| Formula | Symmetry | Theory | Result |
|---|---|---|---|
| Ti₄AuSbN₂ | P6̄m2, No. 187 | r2SCAN | absolute value of the nuclear quadrupole coupling constant of nitrogen 0.169 MHz; highest pure quadrupole resonance frequency of nitrogen 0.126 MHz |
| LaIrZn2Al | Imm2 | r2SCAN | absolute value of the nuclear quadrupole coupling constant of aluminum 8.03 MHz; highest pure quadrupole resonance frequency of aluminum 2.40 MHz |
| C₁₄H₁₀Br₂CuN₄ | P2₁/c, No. 14 | r2SCAN+rVV10 | absolute value of the nuclear quadrupole coupling constant of bromine 195 MHz; highest pure quadrupole resonance frequency of bromine 99.3 MHz |
| Y₈Si₃Te₃S | R3̄m, No. 166 | r2SCAN+rVV10 | absolute value of the nuclear quadrupole coupling constant of sulfur 0.286 MHz; highest pure quadrupole resonance frequency of sulfur 0.143 MHz |
| magnesium cobalt iridium arsenide Mg₂CoIrAs₂ | Ibam, No. 72 | r2SCAN | absolute value of the nuclear quadrupole coupling constant of cobalt 15.0 MHz; highest pure quadrupole resonance frequency of cobalt 2.93 MHz; arsenic electric field gradient (V_zz) -11.7 ×10²¹ V/m²; asymmetry parameter of the electric field gradient at As 0.01; absolute value of the nuclear quadrupole coupling constant of arsenic 88.1 MHz; highest pure quadrupole resonance frequency of arsenic 44.0 MHz |
| V3Cr2Pd | P4/mmm | r2SCAN | absolute value of the nuclear quadrupole coupling constant of palladium 76.3 MHz; highest pure quadrupole resonance frequency of palladium 22.9 MHz |
| CaMg2Ga10 | Fmmm | r2SCAN | absolute value of the nuclear quadrupole coupling constant of magnesium 1.22 MHz; highest pure quadrupole resonance frequency of magnesium 0.351 MHz |
| ZnSbO₂Cl | P2₁/m, No. 11 | r2SCAN+rVV10 | absolute value of the nuclear quadrupole coupling constant of antimony 409 MHz; highest pure quadrupole resonance frequency of antimony 122 MHz; chlorine electric field gradient (V_zz) 11.5 ×10²¹ V/m²; asymmetry parameter of the electric field gradient at Cl 0.08; absolute value of the nuclear quadrupole coupling constant of chlorine 22.6 MHz; highest pure quadrupole resonance frequency of chlorine 11.3 MHz |
| tantalum gallium carbide Ta₃Ga₂C | P4₁32, No. 213 | r2SCAN | absolute value of the nuclear quadrupole coupling constant of gallium 20.6 MHz; highest pure quadrupole resonance frequency of gallium 10.3 MHz; carbon electric field gradient (V_zz) -0.86 ×10²¹ V/m²; asymmetry parameter of the electric field gradient at C 0.00 |
| Sc₅Al₂Bi₂ intermetallic | Cmce, No. 64 | r2SCAN | absolute value of the nuclear quadrupole coupling constant of bismuth 50.8 MHz; highest pure quadrupole resonance frequency of bismuth 8.47 MHz |
| Ba₂SrCaPd intermetallic | P4/mmm, No. 123 | r2SCAN | absolute value of the nuclear quadrupole coupling constant of calcium 3.92 MHz; highest pure quadrupole resonance frequency of calcium 0.841 MHz; palladium electric field gradient (V_zz) -3.02 ×10²¹ V/m²; asymmetry parameter of the electric field gradient at Pd 0.00; absolute value of the nuclear quadrupole coupling constant of palladium 48.2 MHz; highest pure quadrupole resonance frequency of palladium 14.5 MHz |
| Sc₂FeRu₂Rh₃B₂ | Pbam, No. 55 | r2SCAN | absolute value of the nuclear quadrupole coupling constant of boron 0.371 MHz; highest pure quadrupole resonance frequency of boron 0.186 MHz |
| SrAg6Al2 | P4/mmm | r2SCAN | absolute value of the nuclear quadrupole coupling constant of aluminum 0.978 MHz; highest pure quadrupole resonance frequency of aluminum 0.293 MHz |
| CaNi2Fe(PO4)3 | Imma | r2SCAN+U | absolute value of the nuclear quadrupole coupling constant of nickel 1.53 MHz; highest pure quadrupole resonance frequency of nickel 0.828 MHz; iron electric field gradient (V_zz) 8.91 ×10²¹ V/m²; asymmetry parameter of the electric field gradient at Fe 0.46 |
| vanadium manganese silicide V₃Mn₃Si₂ | R32, No. 155 | r2SCAN | absolute value of the nuclear quadrupole coupling constant of manganese 11.0 MHz; highest pure quadrupole resonance frequency of manganese 3.28 MHz; silicon electric field gradient (V_zz) 0.13 ×10²¹ V/m²; asymmetry parameter of the electric field gradient at Si 0.00 |
| gold aluminum sulfide AuAlS₂ | C2/c, No. 15 | r2SCAN | absolute value of the nuclear quadrupole coupling constant of sulfur 10.4 MHz; highest pure quadrupole resonance frequency of sulfur 5.18 MHz |